Calculated properties

* non-crystalline In–Ga–Zn oxide with [In]:[Ga]:[Zn] = 3:2:1, In atom (neighbours O at 2.16, 2.20, 2.23, 2.27 and 2.29 Å; H at 1.84 Å; nearest metal Ga at 3.13 Å; 1.84 Å from the defect) at interstitial H (charge -1; as H on metal; nearest metals In at 1.8 Å, In at 1.9 Å, Ga at 2.9 Å, Ga at 3.0 Å and Ga at 3.1 Å): DFT-r2SCAN (remark: such values missed their lab check, which had only other elements; a learned potential made the glass; usually not the lowest form at this charge; includes a lasting rearrangement of the glass) QCC C_Q for In-115 -200 MHz, asymmetry parameter η of the electric field gradient tensor 0.39
* a-In-Ga-O (cation ratio In:Ga = 1:2), In atom (bonded to 5 O at 2.06 to 2.22 Å), defect-free, quenched sample 5: HSE06 on r2SCAN geometries (remark: such values missed their lab check, which had only other elements; a learned potential made the glass; the sign means little, as η is near 1) QCC C_Q for In-115 -142 MHz